{"compound": "(100)-oriented InBa2O3Br surface", "space_group": "P4/nmm, tetragonal", "system": "film thickness 4.2 Å", "method": "HSE06 hybrid DFT", "avg. NN distance rNN [Å]": 2.399, "slab thickness between the outermost nuclei [Å]": 3.550, "shortest interatomic contact [Å]": 2.051}
{"compound": "V5Ru2Fe intermetallic", "space_group": "I4/mmm, tetragonal", "system": "(100) surface plane, film thickness 8.3 Å", "method": "r2SCAN meta-GGA", "avg. NN distance rNN [Å]": 2.447, "slab thickness between the outermost nuclei [Å]": 6.251, "shortest interatomic contact [Å]": 2.334}
{"compound": "Ta8Nb3 intermetallic", "space_group": "C2/m, monoclinic", "system": "(100) surface plane, film thickness 7.7 Å", "method": "r2SCAN meta-GGA", "avg. NN distance rNN [Å]": 2.699, "slab thickness between the outermost nuclei [Å]": 6.390, "shortest interatomic contact [Å]": 2.615}
{"compound": "Co2Cu3Al2", "space_group": "R3m", "system": "(11-20) surface, 3.9 Å film", "method": "r2SCAN meta-GGA", "avg. NN distance rNN [Å]": 2.426, "slab thickness between the outermost nuclei [Å]": 2.938, "shortest interatomic contact [Å]": 2.206}
{"compound": "(11-20)-oriented Al2InPSb2 surface", "space_group": "P3m1, trigonal", "system": "film thickness 10.7 Å", "method": "HSE06 hybrid DFT", "avg. NN distance rNN [Å]": 2.553, "slab thickness between the outermost nuclei [Å]": 9.797, "shortest interatomic contact [Å]": 2.365}
{"compound": "Ni2CuIn2 intermetallic", "space_group": "P-3m1, trigonal", "system": "(10-10) surface plane, film thickness 10.7 Å", "method": "r2SCAN meta-GGA", "avg. NN distance rNN [Å]": 2.496, "slab thickness between the outermost nuclei [Å]": 9.617, "shortest interatomic contact [Å]": 2.412}
{"compound": "InSn3 intermetallic", "space_group": "P-6m2, hexagonal", "system": "(11-20) surface plane, film thickness 6.6 Å", "method": "DFT (PBEsol)", "avg. NN distance rNN [Å]": 3.074, "slab thickness between the outermost nuclei [Å]": 4.783, "shortest interatomic contact [Å]": 3.045}
{"compound": "Li2TlCl3", "space_group": "Immm", "system": "(010) surface, 7.7 Å film", "method": "HSE06 hybrid DFT", "avg. NN distance rNN [Å]": 2.536, "slab thickness between the outermost nuclei [Å]": 5.400, "shortest interatomic contact [Å]": 2.346}